{"compound": "glassy SiO_x at x = 1.5 (Si44O66 structural model)", "system": "reaction Si-Si + HCl → Si-Cl + H-Si of one molecule with one Si-Si bond, lowest found in a search over such bonds", "method": "PBE0-D3(BJ) on r2SCAN+rVV10 geometries", "remark": "barely checked against measurements; the glass is a bond-switching model; probably about 0.2 eV too low, to judge by coupled cluster on molecules", "E(TS) − E(free molecule) − E(empty glass) [eV]": 0.86}
{"compound": "amorphous ternary oxide containing indium and zinc in a mole ratio of 5 to 1", "system": "In atom (bonded to 4 O; 3.24 Å from the defect) at an O vacancy (charge +2; the missing O was bonded to 3 In; nearest metals In at 2.3 Å, In at 2.5 Å, In at 2.8 Å, In at 3.2 Å and In at 3.2 Å)", "method": "LAK on r2SCAN geometries", "remark": "such values missed their lab check, which had only other elements; a learned potential made the glass", "C_Q(¹¹⁵In) [MHz]": 256}
{"compound": "β-Si3N4(0001) with 6.0 NH2 and 6.0 NH per nm²", "system": "reaction Ta-N-H* + TiCl4 → Ta-N-TiCl3* + HCl (next cycle's ligand exchange; following N-H* + TaCl5 → N-TaCl4* + HCl and then N-TaCl4* + NH3 → N-TaCl3(NH2)* + HCl and then N-TaCl3(NH2)* + NH3 → N-TaCl2(NH2)2* + HCl and then N-TaCl2(NH2)2* + NH3 → N-TaCl(NH2)3* + HCl and then N-TaCl(NH2)3* + NH3 → N-Ta(NH2)4* + HCl; the grafted Ta is bonded to one NH of the surface), 1.50 nm² cell", "method": "r2SCAN+rVV10", "change in slab dipole per cell along the outward normal from before to after the step, once any volatile product has left [e Å]": -0.61}
{"compound": "zircon-type HfSiO4", "system": "Co substitutional on Hf, charge -1, spin 2, about C2v symmetry, nucleus: O with 1 Si at 1.63 Å, 1 Co at 2.07 Å and 1 Hf at 2.23 Å, 2.07 Å from the atom with the most spin, mean of 2 alike", "method": "DD-PBE0 on HSE06 geometries", "Fermi contact hyperfine coupling a_iso of ¹⁷O [MHz]": -21.1, "¹⁷O anisotropic hfi parameter (A∥ − a)/2 [MHz]": -3.31, "¹⁷O quadrupole coupling constant [MHz]": -4.00, "∫(ρ↑ − ρ↓) dV over the atom's Voronoi cell [electrons]": 0.096}